First-principles data

crystal; case; theory; mean length of the S-W bonds to the surface [Å]; mean Bader charge of a molecule's largest adsorbed fragment [e]; change in the cell's dipole moment from the uninhibited surface (positive if its positive end points outward) [e Å]
bare W(110); inhibitor layer of 1,2-ethanedithiol (bound by ethanedithiol → C2H5S2* + ½ H2), 1.48 nm² cell, 0.7 molecules per nm²; r2SCAN+rVV10; 2.46; -0.86; 0.81